{"compound": "single missing O atom in a stack of amorphous HfO₂ between two TiN(001) electrodes with 5.2 further O atoms per nm²", "system": "9.7 angstrom from the electrode's outer atomic plane at interface no. 1, inside non-crystalline HfO₂, bonding partners 4 Hf, 8.6×10¹³ per square centimetre", "method": "r2SCAN", "remark": "one site in one model; only metastable here; includes a wider rearrangement of the stack; a lone defect's would differ; not checked against measurements", "defect formation energy at the electrode Fermi level, referenced to O₂ molecules [eV]": 3.40, "ΔE for O scavenging from this site into an inner N site of the electrode, displaced N towards or into the interface (negative if favourable) [eV]": 3.89, "E(O moved to nearer interface) − E(O at this site) [eV]": 1.57}